Computed values

compound	space group	case	functional	remark	substitution energy [eV]
zinc sulphide	P3m1, #156	Bi_S defect, substituted fraction x = 1/18	SevenNet-0 (machine-learned potential)	-	3.06
GeSiS4	I-4	As substituting for S, 1 in 20	DFT (LDA)	doubtful: it includes the strain energy of another functional's geometry	2.01
Hg2ZnTe3	Cm, #8	Cd_Zn defect, substituted fraction x = 1/5	PBEsol+D3(BJ)	doubtful: it includes the strain energy of another functional's geometry	0.10
ordered Ge0.75Si0.25	P6_3mc, #186	B_Ge defect (next to 1 Ge and 3 Si), -1.6% (0001) epitaxial strain, dopant fraction 1/24	DFT-PBE	doubtful: it includes the strain energy of another functional's geometry	0.46